Simulation summary

With HSE12s, we obtain for the hexagonal Ca2Pd3Sb(10-10) surface in P63/mmc (film 14.5 angstroms in thickness) a calculated band gap of 0.00 eV.

Calculations on the rhombohedral ScIn3GaN5(11-20) surface in R3m (film 6.9 angstroms in thickness) with HSE06 yield a calculated band gap of 1.80 eV.

With HSE06, we obtain for tetragonal Co2ZnAl3 in P4/mmm a calculated band gap of 0.00 eV.

With GGA-PBEsol, we obtain for the hexagonal In2PAs(11-20) surface in P-6m2 (film 5.8 angstroms in thickness) a calculated band gap of 0.00 eV.

Calculations on cubic Sr2Ca6Ir in Fm-3m with HSE06 yield a calculated band gap of 0.00 eV.

With PBEsol+DMFT, we obtain for the (001) surface of Pd4Ag5 in I4/mmm (6.0 Å film) a calculated band gap of 0.00 eV.

Calculations on a (100) surface slab of YPd2Ga (thickness of about 7 Å, with substitution of the outermost Ga by Si) with HSE06 yield a calculated band gap of 0.00 eV.

With N12, we obtain for monoclinic Co2Ni8Zn in C2/m a calculated band gap of 0.00 eV.

With r2SCAN+D3(BJ), we obtain for the (010) surface of Mg6InGa5 in C2/m (6.4 Å film) a calculated band gap of 0.00 eV.

With LDA, we obtain for MgZn2Al2 in I4/mmm a calculated band gap of 0.00 eV.

Calculations on the tetragonal Pb3SnS2Se2(110) surface in P4/mmm (film 8.9 angstroms in thickness) with HSE06 yield a calculated band gap of 1.07 eV.

With HSE12, we obtain for a (100) film of BaMg2Ge2 (about 9 Å thick, with Zn for the outermost Mg) a calculated band gap of 0.00 eV.

With HSE06, we obtain for BeCN2 in I-4m2 a calculated band gap of 5.07 eV.

With optPBE-vdW, we obtain for the hexagonal La2Pd2SiAs(11-20) surface in P-6m2 (film 6.4 angstroms in thickness) a calculated band gap of 0.00 eV.

With r²SCAN, we obtain for tetragonal nickel selenide in P42/mnm a calculated band gap of 0.00 eV.

Calculations on tetragonal Ta2NbMo3 in P4/mmm with HSE06 yield a calculated band gap of 0.00 eV.